When AlB2-type MgB2 [P6/mmm] (+0.8% uniaxial strain along [0001]) is calculated with PBEsol, the (ρλ)_ab is 8.293 10⁻¹⁶ Ω m², the out-of-plane (c-axis) ρλ product is 10.85 10⁻¹⁶ Ω m², the E_strain is 0.588 meV atom⁻¹ and the tension-positive uniaxial stress is 2.062 GPa. We ran PBEsol on AlB2-type ScB2 [P6/mmm] and found that its (ρλ)_ab is 9.146 10⁻¹⁶ Ω m² and its out-of-plane (c-axis) ρλ product is 10.89 10⁻¹⁶ Ω m². We ran PBE on gamma-TiAl [P4/mmm] (-1.5% biaxial strain in the (001) plane) and found that its (ρλ)_ab is 7.851 10⁻¹⁶ Ω m², its out-of-plane (c-axis) ρλ product is 10.27 10⁻¹⁶ Ω m², its E_strain is 4.060 meV atom⁻¹ and its average of the two in-plane principal stresses (tension taken as positive) is -2.733 GPa. We ran PBEsol on Pt2Si [I4/mmm] (+1.5% biaxial strain parallel to (001)) and found that its (ρλ)_ab is 16.31 10⁻¹⁶ Ω m², its out-of-plane (c-axis) ρλ product is 6.584 10⁻¹⁶ Ω m², its E_strain is 7.286 meV atom⁻¹ and its average of the two in-plane principal stresses (tension taken as positive) is 4.744 GPa. When AlB2-type NbB2 [P6/mmm] (+1% uniaxial strain along [0001]) is calculated with PBEsol, the (ρλ)_ab is 5.965 10⁻¹⁶ Ω m², the out-of-plane (c-axis) ρλ product is 6.000 10⁻¹⁶ Ω m², the E_strain is 1.040 meV atom⁻¹ and the tension-positive uniaxial stress is 3.760 GPa. When WTaC [P3m1] is calculated with PBE, the (ρλ)_ab is 11.80 10⁻¹⁶ Ω m² and the out-of-plane (c-axis) ρλ product is 10.01 10⁻¹⁶ Ω m². We ran PBEsol on white tin (Sn) (at a pressure of 2 GPa) and found that its (ρλ)_ab is 7.691 10⁻¹⁶ Ω m² and its out-of-plane (c-axis) ρλ product is 8.965 10⁻¹⁶ Ω m². When CsCl-type AlCo is calculated with PBE, the (ρλ)_ab is 17.22 10⁻¹⁶ Ω m² and the out-of-plane (c-axis) ρλ product is 17.05 10⁻¹⁶ Ω m². We ran PBEsol on V [Im-3m] (+1.5% uniaxial strain along [001], other dimensions held) and found that its (ρλ)_ab is 3.412 10⁻¹⁶ Ω m², its out-of-plane (c-axis) ρλ product is 3.467 10⁻¹⁶ Ω m², its E_strain is 2.354 meV atom⁻¹ and its tension-positive uniaxial stress is 3.937 GPa. When AuGa2 [Fm-3m] (+3% biaxial strain in the (001) plane) is calculated with PBEsol, the (ρλ)_ab is 9.472 10⁻¹⁶ Ω m², the out-of-plane (c-axis) ρλ product is 12.21 10⁻¹⁶ Ω m² and the average of the two in-plane principal stresses (tension taken as positive) is 2.244 GPa. When alpha-Al (+0.75% biaxial strain parallel to (001)) is calculated with PBEsol, the (ρλ)_ab is 4.924 10⁻¹⁶ Ω m² and the out-of-plane (c-axis) ρλ product is 5.068 10⁻¹⁶ Ω m². When TiZrVC2 [R3m] is calculated with PBEsol, the (ρλ)_ab is 11.19 10⁻¹⁶ Ω m², the out-of-plane (c-axis) ρλ product is 17.34 10⁻¹⁶ Ω m², the isotropic Poisson ratio (VRH) is 0.312, the polycrystalline longitudinal elastic wave velocity v_l is 6.695 km/s, the aggregate shear-wave velocity V_S is 3.499 km/s and the θ_D from elastic constants is 505.8 K. When AlB2-type VB2 [P6/mmm] is calculated with r2SCAN, the (ρλ)_ab is 7.954 10⁻¹⁶ Ω m² and the out-of-plane (c-axis) ρλ product is 6.288 10⁻¹⁶ Ω m². When beta-tin Si [I41/amd] is calculated with PBEsol, the (ρλ)_ab is 6.112 10⁻¹⁶ Ω m² and the out-of-plane (c-axis) ρλ product is 6.053 10⁻¹⁶ Ω m². We ran LDA on CsCl-type RuSc (under biaxial strain of +1% in the (001) plane, other dimensions fixed) and found that its (ρλ)_ab is 6.277 10⁻¹⁶ Ω m², its out-of-plane (c-axis) ρλ product is 6.161 10⁻¹⁶ Ω m², its E_strain is 3.485 meV atom⁻¹ and its average of the two in-plane principal stresses (tension taken as positive) is 3.733 GPa. We ran r2SCAN on Ta2RuCu [I4/mmm] and found that its (ρλ)_ab is 8.397 10⁻¹⁶ Ω m² and its out-of-plane (c-axis) ρλ product is 8.495 10⁻¹⁶ Ω m².